First-principles data

Formula	Symmetry	Method	ΔH_f [eV per atom]
GdSeI	Pmmn, orthorhombic	r2SCAN+D3	-1.92
Fe3CoP2	Pmc21	DFT-r2SCAN	-0.38